Simulation summary

Q: What does optB88-vdW//rev-vdW-DF2 give for the bond-breaking step CH3OH* → CH2OH* + H* on fluorine-precovered ruthenium (0001), 11.8 F nm⁻² (supercell area of 1.02 nm²) (remark: the same calculation in rev-vdW-DF2 missed its lab check on clean surfaces' barriers; the barrier may be too high, as the path starts above the reactants' lowest state; any barrier to entering the layer is left out)?
A: The apparent activation energy relative to the gas-phase reactant is 0.11 eV.